When a freestanding 2.27-nm-thick (111)-oriented thin film of copper in Fm-3m (11-layer slab at 300 K, current in the [1-21] direction) is calculated with PBEsol on rescaled r2SCAN geometries (remark: not checked against measurements), the ballistic Landauer conductance per unit width at μ − E<sub>F</sub> = -0.2 eV is 31.7 G₀/nm, the ballistic Landauer conductance per unit width at μ − E<sub>F</sub> = -0.1 eV is 32.0 G₀/nm, the ballistic Landauer conductance per unit width at μ − E<sub>F</sub> = +0.1 eV is 32.6 G₀/nm and the ballistic Landauer conductance per unit width at μ − E<sub>F</sub> = +0.2 eV is 32.5 G₀/nm.